Formula	Space group	Case	Functional	Result
AlCdAsS	#160	on the lattice of CdGaAsS	LDA (VWN)	computed E_gap 0.97 eV
SnHg2SiAs4	#82	+2% biaxial strain in the (001) plane	SG4	lowest zone-center optical phonon frequency (negative if imaginary) 19.66 1/cm
Al2PtPd	P4/mmm	-	r2SCAN+rVV10	density of electronic states g(E) within roughly 0.2 eV on either side of the Fermi level 0.314 states/eV per atom; mean Fermi velocity ⟨vF⟩ 9.787 10⁵ m/s
SnCdS2	#12	+1.2% biaxial strain in the (001) plane	r²SCAN	energy relative to the unstrained structure 2.273 meV/atom; ⟨σ∥⟩ (tension positive) 1.333 GPa